gas-phase ligand exchange Co(tmeda)Cl2 + AlI3 → Co(tmeda)ClI + AlClI2, tmeda: tetramethylethylenediamine by ωB97X-D3(BJ) => d(Co–I) of the new bond in the first product 2.53 Å, BO_Mayer(Co–I) of the new bond in product 1 0.91, q_Hirshfeld(Co) in product 1 0.23 e